DFT results

r2SCAN+rVV10 run on one Nb atom on free-standing monolayer h-BN with a single N vacancy, where it lands from above, in a periodic sheet of 71 atoms finished: energy of the highest occupied state referenced to the atom-side vacuum level = -3.86 eV, LUMO energy relative to the vacuum level on the atom's side = -2.79 eV